1. hexagonal Ti<sub>2</sub>AlC in P6<sub>3</sub>/mmc, sodium diffusing by the vacancy mechanism, substituting for Al, as a complex with a vacant Al site: PBEsol on r²SCAN geometries (remark: not checked against measurements; a structure wasn't relaxed in its final electronic state) E<sub>b</sub>(solute–vacancy), with E<sub>b</sub> > 0 for attraction 0.11 eV
2. the reaction NiCp2* → Ni(Cp)* + (Cp)* on Ni/Si-terminated NiSi(010) (axes b < a < c): optB88-vdW//rev-vdW-DF2 (remark: this method puts whole depositions too far uphill) ΔE<sub>rxn</sub> (species adsorbed separately) -2.41 eV